Zn₂La₂O₅ (100) [Pnma], terminated by 2 O over O | r²SCAN | outward shift δz of outer O atoms with respect to mid-slab -0.15 Å
Y4Si2O7S3 [I41/amd], Si vacancy, in the growth that favours it most | r2SCAN with HSE06 band edges (remark: further charges may be stable) | formation energy with the Fermi level at midgap 2.90 eV